Computed values

crystal, space group, functional, result
Ta₇Ni₆, R3̄m, DFT-PBE, density 14.19 g/cm³; energy above competing phases 7 meV/atom; cohesive energy 6.85 eV/atom; states at Fermi level 1.04 per eV per atom
Ca₂SiS₄, Fd3̄m, r2SCANh, net magnetic moment 0.00 μB/atom
MoMnB2, Pmc21, DFT-r2SCAN, formation energy -0.48 eV/atom
Lu₃MgC, Pm3̄m, DFT-r2SCAN, largest atomic moment 0.19 μB; magnetisation 0.10 T; size of the spin polarisation at Fermi level 35 %; lead of parallel spins over the best other order 30 meV per magnetic atom